Calculated properties

formula	system	theory	vertical displacement of SiF at 8.89 fs [Å]	vertical displacement of SiF at 18.4 fs [Å]	vertical displacement of SiF at 29.08 fs [Å]	vertical displacement of SiF at 42.29 fs [Å]	vertical displacement of SiF at 58.42 fs [Å]	vertical displacement of SiF at 80.29 fs [Å]
H-passivated Si(110) (one H per top-layer Si) after substitution of F for H at 9.6 nm⁻²	recoil ejection of SiF from the surface, 1.25 nm² cell, 0 K, one simulation of a 8.71 eV kick along the outward normal to the whole SiF unit, which is anchored by 3 Si-Si bonds and whose Si sits 1.34 Å below the top atom	r2SCAN molecular dynamics	0.52	1.03	1.51	2.01	2.51	3.01